First-principles data

According to r2SCAN+rVV10+SOC, a neutral sulfur-site vacancy (next to 2 Cd and 2 Zn) in Cd$_{2}$ZnS$_{2}$Se (R3, No. 146) (48-atom supercell, referenced to the pure elements) (remark: doubtful: it includes the strain energy of another functional's geometry) has a defect formation energy of 3.16 eV.
According to DFT-HSE06, the Pd$_{3}$Se(100) surface (Cmcm, No. 63) (3.8 Å slab) (remark: doubtful) has a work function of 4.47 eV.
According to DFT-r2SCAN, platinum substituting for rhodium (site 1 of 2) in Ti$_{6}$Rh$_{7}$Al$_{16}$ (Fm$\bar{3}$m, No. 225) (1-in-7 replacement) has a density of states within about 0.4 eV of the Fermi level of 0.462 states/eV per atom.
At the PBEsol+D3(BJ) level, an atomically thin sheet of As$_{2}$SSe$_{2}$ (R$\bar{3}$m, No. 166) (thickness 1 layer) shows an electron affinity of 4.42 eV.
At the DFT-PBEsol level, Ag$_{3}$Pt$_{4}$ (I4/mmm, No. 139) shows a volume of 15.6 Å³/atom.
At the DFT-HSE06 level, ordered CdS$_{0.25}$Se$_{0.75}$ (Pm, No. 6) shows a lattice constant a of 7.453 Å, a lattice constant b of 4.303 Å and a lattice constant c of 14.02 Å.
According to DFT-HSE06, the InBiTe$_{2}$(11$\bar{2}$0) surface (R3m, No. 160) (6.6 Å slab) has a calculated smallest direct gap of 0.818 eV.
At the PET-OMat-S (machine-learned potential) level, neutral hafnium on the niobium site in Hf$_{3}$NbC$_{2}$Si$_{2}$ (P3m1, No. 156) (32-atom supercell, referenced to the pure elements) shows a defect formation energy of -0.46 eV.
At the optB88-vdW level, TeOF$_{2}$ (Pca2$_{1}$, No. 29) shows a calculated widest gap near the Fermi level of 3.095 eV and a calculated gap between filled and empty levels of 3.095 eV.
At the DD-RSH-CAM level, gold substituting for silicon (site 2 of 2) in SiO$_{2}$ (P2$_{1}$2$_{1}$2$_{1}$, No. 19) (1-in-16 replacement) shows a calculated gap between filled and empty levels of 4.408 eV, a net spin moment of the cell of 1 μB and a largest spin moment on one atom of 0.734 μB.
At the DFT-PBEsol level, a neutral Au vacancy in Pd2Au2AgCu2 (C2/m) (28-atom cell) shows a density of states within about 0.4 eV of the Fermi level of 0.340 states/eV per atom.
At the DFT-PBEsol level, the PuAl$_{4}$(100) surface (Imma, No. 74) (6.6 Å slab) (remark: not the ground state) shows a mean distance to the nearest neighbour of 2.772 Å, a distance between the film's outermost nuclei of 4.575 Å and a shortest distance between two atoms of 2.650 Å.
According to mBEEF, the BaAg$_{2}$SnS$_{2}$Se$_{2}$(100) surface (C2, No. 5) (12.3 Å slab) has an electron affinity of 4.07 eV.
At the DFT-HSE06 level, lithium substituting for aluminum in Ta$_{3}$AlC$_{2}$ MAX phase (1-in-8 replacement) shows a density of states within about 0.4 eV of the Fermi level of 0.236 states/eV per atom.
According to DFT-r2SCAN, EuGa$_{4}$ (I4/mmm, No. 139) has a calculated band gap of 0.00 eV.
According to r2SCAN+rVV10, NiV$_{2}$F$_{12}$ (P$\bar{1}$, No. 2) has a lattice constant a of 4.788 Å, a lattice constant b of 5.154 Å and a lattice constant c of 8.426 Å.
At the HSEsol level, NiWO4 (P21/c) shows a net moment of 0.33 μB/atom.
According to DFT-r2SCAN, PtCoGa (P-1) has a lattice constant a of 3.911 Å, a lattice constant b of 4.568 Å, a lattice constant c of 5.169 Å, a density of 13.10 g/cm³, a mean distance to the nearest neighbour of 2.563 Å and a mean distance from Co to its 12 nearest neighbours of 2.689 Å.
At the DFT-r2SCAN level, the (100) surface of PtAuCuIn (I-4m2) (6.0 Å film) shows a mean distance to the nearest neighbour of 2.705 Å, a distance between the film's outermost nuclei of 4.749 Å and a shortest distance between two atoms of 2.627 Å.
According to DFT-PBEsol, the TiMo$_{2}$(11$\bar{2}$0) surface (P$\bar{3}$m1, No. 164) (8.8 Å slab) has a work function of 4.50 eV.
According to DFT-r2SCAN, aluminum substituting for boron in W$_{2}$FeB$_{2}$ (P4/mbm, No. 127) (1-in-12 replacement) has a lattice constant a of 5.810 Å, a lattice constant c of 3.193 Å, a mean distance from the doped site to its nearest neighbour of 2.076 Å and a change in volume per atom of 3.146 %.
According to DFT-HSE06, the BaAl$_{2}$S$_{4}$(100) surface (P4/nbm, No. 125) (15.3 Å slab) has an ionization energy of 6.93 eV.
At the DFT-HSE06 level, a neutral lutetium-site vacancy in Lu$_{4}$Ru$_{7}$Ge$_{6}$ (Im$\bar{3}$m, No. 229) (34-atom supercell, referenced to the pure elements) (remark: doubtful: it includes the strain energy of another functional's geometry) shows a defect formation energy of 5.26 eV.
According to vdW-DF3-opt1, a neutral Cu interstitial in paraelectric SbSI (Pnma) (24-atom cell, from the pure elements) (remark: doubtful: it includes the strain energy of another functional's geometry) has a defect formation energy of 1.04 eV.